Task: estimate the DFT (r2SCAN) result for Se on the O site in m-ZrO₂ (on the O site with 3 Zr neighbours at a mean 2.09 Å, net spin 1 μB at charge +1 and 0 μB at charge 0) (remark: it has rearranged away from the named sites; one charge is never the lowest (negative U); the host also self-traps holes; such barriers missed their lab check, and real ones can be far lower).
Answer: classical hole trapping barrier from configuration-coordinate potential energy curves, defect charge 0 before capture 0.08 eV and ΔEb for h⁺ capture (Marcus), initial charge state 0 0.03 eV

Task: estimate the HISS result for Na on the Al site in AlN (net spin 3 μB at charge +1 and 2 μB at charge 0) (remark: the spin is unsure; from an extrapolated curve; such barriers missed their lab check, and real ones can be far lower).
Answer: classical hole trapping barrier from configuration-coordinate potential energy curves, defect charge 0 before capture 0.10 eV

Task: estimate the HISS result for N on the O site next to Ta on the Hf site in baddeleyite-type HfO₂ (on the O site with 3 Hf neighbours at a mean 2.08 Å, net spin 0 μB at charge +2 and 1 μB at charge +1) (remark: one charge is never the lowest (negative U); a lower electronic state was found; the carrier changes its orbital on the way; one vibration describes it poorly; from an extrapolated curve; such barriers missed their lab check, and real ones can be far lower).
Answer: classical electron-capture energy barrier from the crossing of the configuration-coordinate curves, initial charge +2 0.00 eV

Task: estimate the HISS result for a Pt interstitial in α-Al₂O₃ [#167] (net spin 1 μB at charge -1 and 0 μB at charge -2, in a metastable form at charge -1) (remark: one charge is never the lowest (negative U); one vibration describes it poorly; such barriers missed their lab check, and real ones can be far lower).
Answer: classical electron-capture energy barrier from the crossing of the configuration-coordinate curves, initial charge -1 0.71 eV, Marcus electron-capture barrier, q = -1 0.46 eV and ΔEb for h⁺ capture (Marcus), initial charge state -2 0.88 eV

Q: What does hybrid DFT (HSE06) give for Bi on a lattice site next to a C interstitial in Si (net spin 1 μB at charge 0 and 0 μB at charge -1) (remark: such barriers missed their lab check, and real ones can be far lower)?
A: The classical electron-capture energy barrier from the crossing of the configuration-coordinate curves, initial charge 0 is 0.21 eV, the Marcus electron-capture barrier, q = 0 is 0.16 eV and the ΔEb for h⁺ capture (Marcus), initial charge state -1 is 1.23 eV.

Task: estimate the HISS result for Mg on the Si site next to a Si monovacancy in 4H-SiC [#186] (on the quasi-cubic site of Si and the quasi-cubic site of Si, net spin 0 μB at charge 0 and 1 μB at charge -1, in a metastable form at charge 0) (remark: the same atoms are lower as another defect; may be a broken-symmetry spin state; from an extrapolated curve; such barriers missed their lab check, and real ones can be far lower).
Answer: classical electron-capture energy barrier from the crossing of the configuration-coordinate curves, initial charge 0 2.34 eV and classical hole trapping barrier from configuration-coordinate potential energy curves, defect charge -1 before capture 0.15 eV